harmonic transition-state theory on rev-vdW-DF2 gives WCl$_{6}$* → WCl$_{5}$* + Cl* on I-precovered, Si-terminated tetragonal WSi$_{2}$(112) (4.8 I/nm²) (1.24 nm² of surface per periodic cell) (remark: this method missed its lab check on clean surfaces' barriers; the layer rearranges into a higher form than its reference, and a lower one may exist; the saddle has no imaginary mode on a rigid slab; may be too fast, as any rise to the separated fragments isn't counted) a log10 k$_{f}$(200 °C) in s⁻¹ of 9.5, a log10 k$_{f}$(300 °C) in s⁻¹ of 10.1 and a log10 k$_{f}$(400 °C) in s⁻¹ of 10.5.
DFT-PBEsol predicts that strontium-doped Hf$_{0.5}$Zr$_{0.5}$O$_{2}$ in the polar Pca2_1 phase, Sr on 3.12% of cation sites with compensating V_O on 1.56% of O sites (uniform cation-plane-crossing switching path through Pbcm (oxygen crosses), (111) film, ε$_{biax}$ = -3%, one quasirandom Zr$_{16}$Hf$_{15}$SrO$_{63}$ cell) (remark: the same calculation in r2SCAN+rVV10 missed its lab check; real films switch at far lower fields) has a forward-switching intrinsic E$_{c}$, from the steepest gradient of the energy–polarization path of 15.5 MV/cm and an intrinsic E$_{c}$ from the steepest slope of the path (backward) of 19.5 MV/cm.
DD-PBE0 on HSE06 geometries predicts that a pair made of a substitutional Y impurity at the Al site and a missing O atom in α-aluminum oxide (#167) (charge +1, spin 1/2, about C1 symmetry, nucleus: Al with 5 O at 1.82 to 1.95 Å, with the most spin) (remark: the isotropic part lacks core polarization) has a ²⁷Al Fermi contact coupling A$_{iso}$ of 176 MHz and a b(²⁷Al) = (A$_{∥}$ − A$_{iso}$)/2 of 16.3 MHz.
DD-PBE0 on HSE06 geometries gives a Co interstitial in silicon (Si) (charge 0, spin 1/2, about D3d symmetry, nucleus: Si with 4 Si at 2.36 Å, 5.88 Å from the atom with the most spin, mean of 2 alike) (remark: not HSE06's ground state; the isotropic part lacks core polarization) an A$_{iso}$(²⁹Si) of -1.00 MHz and an A$_{dip}$(²⁹Si) (A∥ = A$_{iso}$ + 2A_dip) of -0.23 MHz.
DFT-r2SCAN gives an O atom (bonded to 2 Ga and 1 Zn; 3.51 Å from the defect) at interstitial H (charge -1; as a hydroxyl; nearest metals Zn at 2.3 Å, Zn at 2.4 Å, Ga at 2.6 Å, Zn at 2.9 Å and Ga at 2.9 Å) in amorphous GaZnO_x (Ga/Zn = 1/1) (remark: such values missed their lab check; a learned potential made the glass; metals trap two of the electrons; includes a lasting rearrangement of the glass) a C_Q(¹⁷O) of 5.16 MHz and an EFG tensor asymmetry of 0.32.
r²SCAN ΔSCF on r²SCAN+rVV10 geometries predicts that a Si atom (bonded to 3 H and N, and to 2 Co of the surface) of intact adsorbed trisilylamine on bare Co(0001) (coverage 1.19 per nm²) (remark: its lab check passed, but had no case like this; at best metastable, as a reacted form is lower) has a BE(Si 2p3/2) relative to the Fermi edge with single-line experimental calibration of 100.48 eV.
PW6B95-D3(BJ)//ωB97X-D3(BJ) predicts that the gas-phase reaction GeCl$_{3}$OCH$_{3}$ + CH$_{3}$OH → GeCl$_{2}$(OCH$_{3}$)$_{2}$ + HCl (remark: the same calculation in ωB97M-V missed its lab check on activation energies) has a Δ‡H at 298 K (singlet PES, referenced to separated reactants) of 59.7 kJ/mol.
DD-RSH-CAM predicts that a W interstitial in cubic scandia (#206) (remark: a lower state may be missing; spin-orbit coupling matters here, and is left out; less sure for a partly filled d or f shell; a charge may not be stable; the host's gap may be too wide; this method missed its lab check) has an ε(3+/2+) − E$_{v}$ of 4.03 eV, an E$_{c}$ − ε(3+/2+) of 3.25 eV, an ε(2+/+) − E$_{v}$ of 4.23 eV and an E$_{c}$ − ε(2+/+) of 3.04 eV.
RPBE at r²SCAN's lattice gives N on O's site next to N on O's site in HfO2 (Pca21) (charge +3, at a 3-fold site of O and a 4-fold site of O, C1 symmetry) a N–N bond length at the defect of 1.187 Å.
r²SCAN-D4//ωB97X-D3(BJ) gives the gas-phase reaction of Ir(hfac)(CO)$_{2}$ with NH$_{3}$ to give IrH(hfac)(NH$_{2}$)(CO)$_{2}$ (hfac: hexafluoroacetylacetonate) (remark: the same calculation in ωB97M-V missed its lab check on transition metals' reaction enthalpies) a H(products) − H(reactants) at 298 K of 34.0 kJ/mol.
r²SCAN-D4/SMD//B3LYP-D4 with no outer waters and a literature proton hydration energy predicts that the loss of H⁺ from [TeO$_{2}$(OH)]⁻ to give [TeO$_{3}$]²⁻ in aqueous solution (remark: the same calculation in ωB97M-V/SMD missed its lab check; the method's mean absolute error on like measurements is 4.0 log units) has a dissociation constant (pKa, 25 °C) of 18.4.
HSE06-D3(BJ)//r²SCAN+rVV10 gives the reaction Ga(CH3)3(g) + H* → Ga(CH3)2* + CH4(g) (exchange with a surface group; the two bonds swap partners) at a surface Ge atom on H-covered Ge(001)-2×1 (2.56 nm² cell) (remark: not checked against measurements) a precursor-state adsorption energy before reaction (negative = bound) of -0.58 eV, a net reaction energy including product desorption, from separated reactants to separated products of -1.28 eV, a reaction energy from separated reactants to adsorbed products, before desorption of -1.47 eV and an energy of desorption of the gaseous product of 0.19 eV.